Computed values

According to rev-vdW-DF2, an ordered monolayer of the phosphonic acid C4H11O3P (R-PO(OH)2 → RPO3H* + ½ H2, R = butyl) on uncoated NiAl(110) substrate (molecules packed at 3.46 per nm², 2 to a cell) (remark: this kind of calculation missed its lab check) has a monolayer thickness d between the uppermost atoms of the uncoated substrate and of the molecules, neglecting H of 6.9 angstrom.

According to rev-vdW-DF2, an ordered monolayer of the carboxylic acid C7HF5O2 (R-COOH → RCOO* + ½ H2, R = pentafluorophenyl) on bare Ru(0001) (3.17 molecules per nm², 2 per cell) (remark: this kind of calculation missed its lab check) has a monolayer thickness d between the uppermost atoms of the uncoated substrate and of the molecules, neglecting H of 8.3 angstrom.